Q: What does transition-state theory on r²SCAN+rVV10 give for the reaction Ga-O + H2O → Ga-OH + H-O of one molecule with one Ga-O bond in amorphous phase of InGaZnO4 (scission of one typical 1.84 Å bond, first shell of attacked Ga: 4 O, of departing O: 2 Ga + 1 Zn, O-centered angles involving this bond 118° and 122°) (remark: not checked against measurements; a learned potential made the glass; other bonds change too; includes the molecule's move from another atom, where it may react more easily; the attacked bond doesn't fully break; no tunnelling or back reaction)?
A: The log₁₀ A (pre-exponential factor A in s⁻¹, with zero-point correction, 25 °C) is 14.6, the log₁₀ A (pre-exponential factor A in s⁻¹, with zero-point correction, 400 °C) is 13.7 and the log₁₀ A (pre-exponential factor A in s⁻¹, with zero-point correction, 900 °C) is 13.5.

Task: estimate the HSE06-D3//r²SCAN+rVV10 result for O2 adsorbed on bare tetragonal SrTiO3(001), SrO-ended (coverage 0.83 per nm², intact) (remark: not checked against measurements; the real surface's reconstruction is left out).
Answer: binding energy to the surface (negative if bound) -0.05 eV